Computed values

| formula | symmetry | case | functional | max. long-lived d moment (PM state) [μB] | largest equal-time local magnetic moment of any d shell [μB] |
|---|---|---|---|---|---|
| Fe$_{2}$Co$_{3}$NiPd$_{2}$ | P$\bar{1}$ | - | PBEsol+DMFT | 2.231 | 2.605 |
| CaFeIrP$_{2}$ | I$\bar{4}$m2 | - | PBEsol+DMFT | 0.317 | 1.688 |
| HgCr$_{2}$Se$_{4}$ | I4$_{1}$/amd | aluminum at the mercury position, 1/4 substitution | PBEsol+DMFT | 3.377 | 3.574 |
| MoPt6Pd | P4/mmm | Ga substituting for Pt (next to 4 Pd and 8 Pt), 1 in 24 | PBEsol+DMFT | 0.269 | 1.812 |